At the HSE06 level, a Cl–Si defect pair (Cl_C–Si_C) in 4H-SiC (No. 186) (4H, charge state +2, S = 1/2, hexagonal and quasi-cubic C sites, approximately Cs symmetry) shows a total spin-up minus spin-down population of the C atoms of 0.27 electrons, a total spin-up minus spin-down population of the Cl atoms of 0.02 electrons and a total spin-up minus spin-down population of the Si atoms of 0.71 electrons.